DFT results

| crystal | space group | system | theory | remark | highest-frequency Γ mode without LO–TO splitting [cm⁻¹] |
|---|---|---|---|---|---|
| tetragonal iron disilicide | P4/mmm | biaxially strained by -2.4% in the (001) plane | DFT (PBEsol) | without LO-TO splitting | 553 |
| rocksalt magnesium selenide | - | under +3.6% shear between [110] and [001] | DFT (PBEsol) | without LO-TO splitting | 191 |
| trigonal PdCo2InSb | P3m1 | - | DFT (PBEsol) | without LO-TO splitting | 288 |
| trigonal Zr2S3Te | P3m1 | at the lattice parameters of Pt2S3Te | HSE06+D3(BJ) | doubtful: it relaxed to a cell whose proportions differ from the given one's by over 8%; without LO-TO splitting | 408 |
| trigonal HfPtS2Se2 | P3m1 | - | r2SCAN+D3(BJ) | without LO-TO splitting | 326 |
| rhombohedral Hg2Zn2Se3Te | R3m | - | Stillinger-Weber (force field) | without LO-TO splitting | 307 |
| monoclinic Cs2Al2As2S | C2/m | under 2 GPa pressure | PET-OMat-S (machine-learned potential) | without LO-TO splitting | 418 |
| tetragonal Mg3CdS4 | P-4m2 | - | r2SCAN meta-GGA | without LO-TO splitting | 398 |
| Zr2Ni2Sn | Cmmm | +0.75% biaxial strain in the (010) plane | SevenNet-l3i5 (machine-learned potential) | without LO-TO splitting | 229 |
| tetragonal Y2SiMoO8 | I-4 | biaxially strained by +1.2% in the (001) plane | r2SCAN+D3(BJ)-ATM | without LO-TO splitting | 889 |
| orthorhombic zirconium(IV) molybdate | - | uniaxial [010] strain of -1% | r2SCAN meta-GGA | without LO-TO splitting | 1016 |
| Co4Ga3Ge | P4/mmm | +0.5% uniaxial strain along [110] | DFT (PBEsol) | without LO-TO splitting | 246 |
| Ga5P4As | Imm2 | - | r2SCAN meta-GGA | without LO-TO splitting | 387 |
| trigonal BaVSbO6 | P312 | - | r2SCAN meta-GGA | without LO-TO splitting | 698 |
| Rh3Pd3Zn3InGa2 | Cmm2 | at 4 GPa | DFT (PBEsol) | without LO-TO splitting | 249 |
| tetragonal Na2Bi2O2SSe | P4mm | uniaxial [001] strain of -0.75% | r2SCAN+D4 | without LO-TO splitting | 452 |
| LiSr2CuSb2 | P-6m2 | - | DFT (PBEsol) | without LO-TO splitting | 418 |
| trigonal Ni2Cu2Ge | P-3m1 | - | DFT (PBEsol) | without LO-TO splitting | 292 |
| monoclinic Mn4S3Se | Cm | - | r2SCAN meta-GGA | not the ground state; without LO-TO splitting | 288 |
| rhombohedral InGa3P3Sb | R3m | - | PET-OMAD-S (machine-learned potential) | without LO-TO splitting | 353 |
| rhombohedral Ca2AuB | R3m | - | SevenNet-l3i5 (machine-learned potential) | without LO-TO splitting | 332 |
| 1T-vanadium(IV) telluride | - | biaxially strained by -4.5% in the (0001) plane, cell otherwise fixed | rVV10 | without LO-TO splitting | 280 |
| cubic IrRhHgGa | F-43m | - | r2SCAN meta-GGA | without LO-TO splitting | 176 |
| Ca3SeC3 | P-6m2 | - | DFT (PBEsol) | without LO-TO splitting | 1740 |
| orthorhombic InAlBSb3 | Pmn21 | - | PET-OMAD-S (machine-learned potential) | without LO-TO splitting | 513 |
| LiZrIn6 | P4/mmm | - | DFT (PBEsol) | without LO-TO splitting | 212 |
| Ba2LiAuAs2 | P-6m2 | +1% biaxial strain in the (10-10) plane | r2SCAN meta-GGA | without LO-TO splitting | 342 |
| tetragonal YRu2B2 | I4/mmm | - | r2SCAN meta-GGA | without LO-TO splitting | 589 |
| tetragonal ScTiPt4Al2 | P4/mmm | at the lattice parameters of ScTiNi4Al2 | MACE-MPA-0 (machine-learned potential) | without LO-TO splitting | 418 |
| Sc6Bi3TeSe2 | C2/m | - | r2SCAN meta-GGA | without LO-TO splitting | 222 |
| tetragonal SrRh2P2 | I4/mmm | at the lattice parameters of BaRh2P2 | DFT-LDA | without LO-TO splitting | 375 |
| monoclinic sulfur(VI) oxide | P21/c | biaxially strained by +1.5% in the (001) plane | rVV10 | without LO-TO splitting | 1427 |